| formula | space group | system | theory | maximum distance from La to its first-shell neighbors [Å] | strain perpendicular to the (001) plane [%] |
|---|---|---|---|---|---|
| orthorhombic Ni₂YLaGe₄ | Amm2 | ε_biax = +0.75% in the (001) plane | DFT-r2SCAN | 3.512 | -0.721 |